Simulation summary

When Ga$_2$Pd$_4$Mg$_3$ in P$\bar{3}$m1 is calculated with vdW-DF-cx, the density of electronic states g(E) within roughly 0.2 eV on either side of the Fermi level is 0.352 states/eV per atom. We ran PET-OMAD-S (machine-learned potential) on GaIn$_5$N$_2$As$_4$ in Cm and found that its E$_{form}$ is 0.04 eV atom⁻¹. We ran rev-vdW-DF2 on dimorphite (As4S3) in Pnma (+1% biaxial strain in the (001) plane) and found that its calculated minimum direct band gap is 1.703 eV. When Cr$_2$VZr$_2$N$_5$ in R3m (on the lattice of Ti2VCr2N5) is calculated with DFT-r2SCAN (remark: doubtful), the net magnetic moment μ is 0.32 μ_B/atom. When CoRb$_3$H$_6$ in Fm$\bar{3}$m (+2.4% biaxial strain in the (111) plane) is calculated with DFT-r2SCAN, the conduction-band effective mass is 0.73 m_e. We ran optB86b-vdW on CuPTe3 in Cmc21 (on the lattice of CuAsTe3) and found that its calculated band-gap energy is 0.00 eV. We ran DFT-r2SCAN on gamma′-Ni3Al in Pm-3m and found that its elastic-constant Debye temperature T$_D$ is 538.5 K. When it is measured, the Debye temperature is 462 K (from elastic constants, from measured elastic moduli). We ran DFT-r2SCAN on Cr$_2$VTiN$_4$ in Pmmm (at 6 GPa) and found that its atomic volume is 9.0 Å³ per atom. We ran DFT-PBEsol on Pt$_2$Re in I4$_1$/amd and found that its atomic volume is 14.8 Å³ per atom. When Mo4GaGeC2 in P-6m2 (-1.5% uniaxial strain along [0001]) is calculated with DFT-PBEsol, the density of electronic states g(E) within roughly 0.2 eV on either side of the Fermi level is 0.520 states/eV per atom, the strain-induced change in total energy is 1.845 meV per atom and the uniaxial stress (+ tensile, − compressive) is -3.023 GPa. When Ag$_3$Au$_2$Y$_3$ in P$\bar{6}$2m is calculated with DFT-HSE06 (remark: doubtful: it includes the strain energy of another functional's geometry), the E$_{form}$ is -0.57 eV atom⁻¹. When Cu$_5$AuAg$_2$ in Amm2 (at 15 GPa) is calculated with DFT-r2SCAN, the density of electronic states g(E) within roughly 0.2 eV on either side of the Fermi level is 0.257 states/eV per atom. We ran DFT-r2SCAN on WAlO4 in Immm and found that its E$_{form}$ is -2.59 eV atom⁻¹. We ran DFT-r2SCAN on Zr2W3TiC6 in P4mm (+1% biaxial strain in the (100) plane) and found that its atomic volume is 11.3 Å³ per atom. When HfCu$_2$P$_2$ in P$\bar{3}$m1 (-1.5% biaxial strain in the (0001) plane) is calculated with DFT-HSE06, the atomic volume is 15.1 Å³ per atom. We ran B1WC on C$_{10}$H$_{14}$FeN$_4$O$_{12}$ in P$\bar{1}$ (at 8 GPa) and found that its calculated band-gap energy is 1.42 eV.